First-principles data

HSE06 on r²SCAN geometries gives an O atom (bonded to 3 Ga and 1 Zn; 3.90 Å from the defect) at interstitial H (charge -1; as H on metal; nearest metals Zn at 1.7 Å, In at 2.1 Å, Zn at 2.9 Å, Ga at 3.0 Å and In at 3.2 Å) in InGaZnO$_{4}$ in the amorphous phase (remark: such values missed their lab check; a learned potential made the glass; usually not the lowest form at this charge; includes a lasting rearrangement of the glass) a C_Q(¹⁷O) of -2.19 MHz.
r²SCAN with semicore states gives an O atom (bonded to 2 In and 2 Zn at 1.88 to 2.25 Å) in amorphous In-Ga-Zn-O (In:Ga:Zn = 3:1:1) (defect-free, melt-quenched sample 3) (remark: such values missed their lab check; a learned potential made the glass) a C_Q(¹⁷O) of -2.31 MHz.
r²SCAN predicts that an O atom (bonded to 3 In and 1 Ga; 3.99 Å from the defect) at interstitial H (charge -1; as a hydroxyl; nearest metals Zn at 2.5 Å, Zn at 2.6 Å, Ga at 2.7 Å, In at 2.8 Å and Ga at 3.0 Å) in amorphous In-Ga-Zn oxide (In:Ga:Zn = 2:1:1) (remark: such values missed their lab check; a learned potential made the glass; the structure isn't a minimum in HSE06; metals trap two of the electrons, and in HSE06 such forms are almost never as stable as charge +1; includes a lasting rearrangement of the glass) has a C_Q(¹⁷O) of 4.49 MHz and an EFG asymmetry parameter η of 0.16.
LAK on r²SCAN geometries predicts that an O atom (bonded to 3 In; 3.71 Å from the defect) at an O vacancy (charge +2; the missing O was bonded to 3 In and 1 Zn; nearest metals Zn at 2.5 Å, In at 2.6 Å, In at 2.7 Å, In at 2.7 Å and In at 3.0 Å) in amorphous In-Zn oxide (In:Zn = 5:1) (remark: such values missed their lab check; a learned potential made the glass) has a C_Q(¹⁷O) of 5.67 MHz.
LAK on r²SCAN geometries gives an O atom (bonded to 2 In, 1 Ga and 1 Zn at 1.88 to 2.44 Å) in amorphous In-Ga-Zn oxide (In:Ga:Zn = 1:1:2) (defect-free, quenched sample 5) (remark: such values missed their lab check; a learned potential made the glass) a C_Q(¹⁷O) of -3.02 MHz.
LAK on r²SCAN geometries predicts that an O atom (bonded to 1 In, 1 Ga and 2 Zn; 2.94 Å from the defect) at interstitial H (charge -1; as H on metal; nearest metals Zn at 1.6 Å, Ga at 2.2 Å, Zn at 2.7 Å, Ga at 2.9 Å and In at 3.0 Å) in amorphous In-Ga-Zn-O (In:Ga:Zn = 1:3:2) (remark: such values missed their lab check; a learned potential made the glass; usually not the lowest form at this charge) has a C_Q(¹⁷O) of 2.65 MHz.
LAK on r²SCAN geometries predicts that an O atom (bonded to 3 In; to 3 In and 1 Ga without the defect; 2.72 Å from the defect) at an O vacancy holding one H (charge -1; as H on metal; the missing O was bonded to 2 In and 2 Ga; nearest metals Ga at 1.8 Å, Ga at 2.2 Å, In at 2.3 Å, In at 2.3 Å and Ga at 3.4 Å) in amorphous In-Ga-Zn-O (In:Ga:Zn = 4:1:1) (remark: such values missed their lab check; a learned potential made the glass; the structure isn't a minimum in HSE06; it may ionize in a larger cell; metals trap two of the electrons, and in HSE06 such forms are almost never as stable as charge +1; the sign means little, as η is near 1) has a C_Q(¹⁷O) of 2.81 MHz.
r²SCAN gives an O atom (bonded to 3 In and 1 Ga; 3.87 Å from the defect) at interstitial H (charge -1; as a hydroxyl; nearest metals In at 2.5 Å, In at 2.7 Å, In at 2.7 Å, In at 2.7 Å and In at 2.8 Å) in amorphous InGaO_x (In/Ga = 3/1) (remark: such values missed their lab check; a learned potential made the glass; it may ionize in a larger cell; metals trap two of the electrons, and in HSE06 such forms are almost never as stable as charge +1) a C_Q(¹⁷O) of -1.65 MHz and an EFG asymmetry parameter η of 0.44.
r²SCAN gives an O atom (bonded to 2 In and 2 Zn at 1.89 to 2.34 Å) in amorphous In-Ga-Zn-O (In:Ga:Zn = 3:1:2) (defect-free, melt-quenched sample 7) (remark: such values missed their lab check; a learned potential made the glass) a C_Q(¹⁷O) of 2.68 MHz and an EFG asymmetry parameter η of 0.54.
r²SCAN predicts that an O atom (bonded to 4 Zn; 2.91 Å from the defect) at interstitial H (charge +1; as a hydroxyl; nearest metals Zn at 2.3 Å, Zn at 2.3 Å, Zn at 2.5 Å, Zn at 2.5 Å and In at 2.6 Å) in amorphous InZnO_x (In/Zn = 1/3) (remark: such values missed their lab check; a learned potential made the glass) has a C_Q(¹⁷O) of 5.45 MHz and an EFG asymmetry parameter η of 0.13.